First-principles data

When SrPt6B2 (space group P6/mmm) is calculated with DFT (r2SCAN), the interband ε2 (3 eV) is 12 and the interband ε2 (5 eV) is 5.4.